First-principles data

Y2CuGa [P4/mmm] was studied in r2SCAN, where its bulk modulus equals 73 GPa.